Computed values

With PBEsol, we obtain for Sn₅Mg₂GeO₈ (Pm) (remark: doubtful: the cell and its end members may not have kept one structure) an alloy formation enthalpy from the P21/m parent compounds MgSn₃O₄ and MgGe₃O₄ of 4.681 meV/atom.